{"formula": "Tl2MoBr6", "sg": "I4/m", "xc": "r²SCAN+U+rVV10", "in-plane electron effective mass m*ab [m₀]": 0.66}
{"formula": "CuSrNaS2", "sg": "P2/c", "xc": "r2SCAN", "electron effective mass at 10° from [101] [m₀]": 0.33, "electron mass parallel to the b-axis [m₀]": 0.40, "electron effective mass at 4° from [10−1] [m₀]": 1.3}
{"formula": "Ag2HoGdO4", "sg": "P-3m1", "xc": "r2SCAN", "in-plane electron effective mass m*ab [m₀]": 0.88, "effective electron mass in the c direction [m₀]": 0.40}
{"formula": "NpYBa2O6", "sg": "C2/m", "xc": "r2SCAN", "electron effective mass along a direction 14° from [001] [m₀]": 12, "effective mass of electrons at an angle of 14° to the normal of the (100) plane [m₀]": 15, "electron mass parallel to the b-axis [m₀]": 26}
{"formula": "K4Al2Nb11O20F", "sg": "I4/mmm", "xc": "r2SCAN", "in-plane electron effective mass m*ab [m₀]": 4.3, "effective electron mass in the c direction [m₀]": 3.7}
{"formula": "HgNiCl5", "sg": "C2/c", "xc": "r²SCAN+U+rVV10", "electron mass parallel to the b-axis [m₀]": 1.6, "effective electron mass m*e (∥ [10−1]) [m₀]": 2.0, "electron effective mass at 2° from [101] [m₀]": 8.0}
{"formula": "NaV(NH3)O3", "sg": "P63", "xc": "r2SCAN", "in-plane electron effective mass m*ab [m₀]": 27, "effective electron mass in the c direction [m₀]": 36}
{"formula": "SnCu2Te2", "sg": "C2/c", "xc": "r²SCAN+rVV10", "effective mass of electrons at an angle of 12° to the normal of the (100) plane [m₀]": 0.092, "electron effective mass along a direction 12° from [001] [m₀]": 0.61, "electron mass parallel to the b-axis [m₀]": 0.63}